amorphous mixed oxide of indium, gallium and zinc in the atomic proportions 3:1:2, O atom (bonded to 1 In and 2 Zn at 1.87 to 2.07 Å), defect-free, melt-quenched sample 5 by r2SCAN with semicore states (remark: such values missed their lab check; a learned potential made the glass) => ¹⁷O quadrupole coupling C_Q (eQV_zz/h) 4.81 MHz
gaseous Ru(PhEt)(cod), name: (1,5-cyclooctadiene)(ethylbenzene)ruthenium by r2SCAN-D4//ωB97X-D3(BJ) (remark: not checked against measurements) => vertical ionization energy 6.61 eV, adiabatic ionization energy 6.06 eV
cubic BAs (F-43m), F_{As} defect, neutral, F relaxed off-center, defect concentration 1 × 10²⁰ cm⁻³ by HSE06 (partly with r2SCAN force constants) + T-matrix and Boltzmann transport (remark: the same calculation in r2SCAN missed its lab check; from a small supercell, whose images affect the defect strongly) => phonon thermal conductivity at 200 K 135 W/mK, phonon thermal conductivity at 400 K 83.6 W/mK, phonon thermal conductivity at 600 K 67.7 W/mK
gas-phase reaction SbH2(SiH3) → SbH2 + SiH3 by a collision-limit estimate on ωB97M-V//PBE0-D3(BJ) (remark: not checked against measurements) => log10 of the upper limit to the high-pressure-limit rate constant (s⁻¹) at 200 °C -9.3, log10 of the upper limit to the high-pressure-limit rate constant (s⁻¹) at 300 °C -4.7, log10 of the upper limit to the high-pressure-limit rate constant (s⁻¹) at 400 °C -1.4
a-InGaZnO4 (6.9 OH/nm²), reaction O-H* + HfCl4 → O-HfCl3* + HCl at a full inhibitor layer of (dimethylamino)trimethylsilane (bound by SiMe3(NMe2) + H* → SiC3H9* + C2H7N; 3.4 per nm²), supercell area of 1.16 nm² by HSE06-D3(BJ)//r2SCAN+rVV10 (remark: not checked against measurements; from a constrained structure, not a true saddle; one patch of a glass that a learned potential made; the slab has a lower form; the true top may be higher) => saddle-point energy relative to the isolated reactants 1.19 eV, activation barrier relative to the adsorbed state 1.67 eV, change in transition-state energy due to the inhibitor (inhibited − uninhibited, most favorable site on each) 3.09 eV
gaseous WBr3⁺, triplet, cation of: tungsten tribromide by r2SCAN-D4//ωB97X-D3(BJ) (remark: the singlet is spin-contaminated, so the true gap may differ much; a ground state's spin is unsure) => singlet–triplet electronic energy gap (E_S − E_T) 0.07 eV
gas-phase dissociative electron attachment e⁻ + AlMe(O2CH) → Al(O2CH)⁻ (rearranged) + CH3 by CCSD(T)//ωB97X-D3(BJ) (remark: not checked against measurements) => thermochemical threshold at 0 K 1.71 eV
Mo(110) with 3.6 I per nm² on its terrace, etch step *MoI2 + *I → MoI3(g) (the Mo is an adatom, and takes I from the terrace), 1.12 nm² cell by rev-vdW-DF2//r2SCAN+rVV10 (remark: not checked against measurements; a higher saddle may lie on the way; another form of the site takes a further ligand with no barrier; the open-shell product is less sure) => effective barrier including desorption, defined as the largest rise from any state to a later state 6.74 eV
O vacancy near the amorphous HfO2/amorphous In3GaZn2O8 interface, 0.1 Å into the amorphous HfO2 from interface 1, total charge +2, reaction: H in the O vacancy + H on a nearby anion → the vacancy + H2 by HSE06 (remark: one path at one site in one model; not checked against measurements) => E_TS − E_IS 0.57 eV
adsorbate-free Au(111) surface, ordered monolayer of the phosphonic acid C4H11O3P (R-PO(OH)2 → RPO3H* + ½ H2, R = butyl), molecules packed at 4.58 per nm², 1 to a cell by optB88-vdW on rev-vdW-DF2 geometries (remark: not checked against measurements; without the herringbone reconstruction) => ΔE_rxn per molecule (vs uncoated surface + gas, negative if favourable) -0.94 eV
Si36O75H6 model of amorphous SiO2 with a 1:6 OH-to-Si ratio, reaction Si-OH + H2 → Si-H + H2O of one molecule with one Si-OH bond, mean from a sample of 3 typical bonds by r2SCAN+rVV10 (remark: this method missed its lab check on reaction energies; the glass is a bond-switching model) => overall reaction energy from the separated molecule and glass to the reacted glass and gaseous by-product (negative if exothermic) 1.22 eV
gas-phase addition of HCHO to WO2Cl2 to form W(HCOO)(OH)Cl2 by ωB97X-D3(BJ) => Hirshfeld partial charge on W in the reaction product 0.58 e, Hirshfeld partial charge on C in the reaction product 0.21 e
gas-phase dissociative electron attachment e⁻ + Ga(OiPr) → Ga⁻ + OiPr by PBE0-D3(BJ)//ωB97X-D3(BJ) (remark: not checked against measurements; an atom's spin-orbit lowering may be too small) => thermochemical threshold at 0 K 3.65 eV
amorphous SiO2 with 4.1 OH per nm², C atom (in a molecule with no bond to the surface; bonded to 2 H, N and C; one of 2 alike) of intact adsorbed trimethyl(pyrrolidino)silane, coverage 0.69 per nm² by r2SCAN ΔSCF on r2SCAN+rVV10 geometries (remark: its lab check passed, but had no case like this; one small patch, and a learned potential made the glass; the surface is metastable, as it has a lower form; at best metastable, as a reacted form is lower) => E_B(C 1s) (adsorbate-free surface E_vac = 0, calibrated to one experimental line) 291.07 eV
C15 HfW2 (Fd-3m), r2SCAN structure by PBEsol + Boltzmann transport with a constant relaxation time (remark: the same calculation in r2SCAN missed its lab check on Hall coefficients for a constant mean free path; the mean Hall coefficient's sign depends on the scattering that is assumed) => initial slope dρ_H/dB of the ordinary Hall resistivity at 295 K (negative if electron-like) 1.19 ×10⁻¹⁰ m³/C
diamond cubic Si (Fd-3m), Mg on Si's site, charge +1, Td symmetry by HSE06 at r2SCAN's lattice => average distance between the defect Mg and its 4 neighbouring Si atoms in a supercell of 64 lattice sites sampled at a single k-point 2.616 Å
ordered Hf0.5Zr0.5O2 (Cmmm), Mg_{i} defect, using elemental reference phases for the atomic chemical potentials by rev-vdW-DF2 with HSE06 band edges (remark: a lower state may be missing; not checked against measurements) => defect formation enthalpy with the Fermi energy at midgap -1.75 eV, ground-state defect charge for E_F − E_V = E_g/2 2 e
Rh (Fm-3m), V_{Rh} defect by PBEsol (remark: the same calculation in r2SCAN missed its lab check on diffusion in compounds, but not in pure metals) => energy of formation 2.05 eV
acid dissociation C6H8N3O2⁻ ⇌ C6H7N3O2²⁻ + H⁺ in aqueous solution, ligand, in any protonation state: L-histidinate by PBE0-D3(BJ)/SMD//B3LYP-D4 with 12 explicit outer waters (remark: the method's mean absolute error on like measurements is 1.6 log units) => acidity constant pK_a at 25 °C 13.6
wurtzite AlN with Li on 16.7% of the cation sites and Ta on 16.7% of the cation sites, stress-free, one quasi-random Al32Li8Ta8N48 cell, single domain by PBEsol (remark: the same calculation in r2SCAN+rVV10 missed its lab check; functionals disagree widely) => clamped-film piezoelectric coefficient d33,f along c 35.99 pm/V
adsorbate-free Pt(111), one impact of a neutral 6.8 eV Xe atom, incidence angle 30° from the surface normal, impact parameters 0.68 and 1.95 Å to two top-layer Pt atoms, slab at 0 K by r2SCAN molecular dynamics (remark: one trajectory, not a mean) => kinetic energy of all atoms neither sputtered nor reflected at the end of the run (384 fs) 1.84 eV, end-of-run PE gain (after 384 fs) 1.43 eV, cumulative energy removed by heat-bath damping at the end of the run (t = 384 fs) 1.37 eV
surface reaction CHNH_ads → CNH_ads + H_ads on CoAl(110), Al/Co termination by rev-vdW-DF2 => C–H distance in the transition state, breaking bond 1.46 Å, magnitude of the imaginary vibrational wavenumber at the saddle point, slab kept rigid 645 cm-1, net atomic Bader charges summed over the adsorbate in the transition state -1.36 e, zero-point energy contribution to the forward activation barrier -0.15 eV
Ni(iPr-dad)2 adsorbed on Si-terminated NiSi2(111), iPr-dad: 1,4-diisopropyl-1,4-diazabutadiene by rev-vdW-DF2 => vibrational zero-point energy change accompanying adsorption 0.01 eV, Bader charge on the adsorbate (net) 0.05 e, work function shift on adsorption at 1 adsorbate per 1.54 nm² -1.25 eV, harmonic ν_max of the adsorbate 3088 cm-1
Sn2Lu (Cmcm), relaxed using the r2SCAN functional, c the shortest axis and b the longest by r2SCAN + Boltzmann transport with a constant mean free path (remark: this method missed its lab check; the mean Hall coefficient's sign depends on the scattering that is assumed; the bands' parts of the mean Hall coefficient nearly cancel, so unequal scattering could change even its sign) => ordinary R_H at 295 K (H ∥ a, low-field limit, negative if electron-like) 0.631 ×10⁻¹⁰ m³/C, ordinary R_H at 295 K (H ∥ b, low-field limit, negative if electron-like) -0.238 ×10⁻¹⁰ m³/C, ordinary Hall coefficient R_0 in the low-field limit (T = 295 K, H ∥ c, negative for electrons) -0.082 ×10⁻¹⁰ m³/C, orientation-averaged normal Hall coefficient at 295 K (low field, negative for n-type conduction) 0.104 ×10⁻¹⁰ m³/C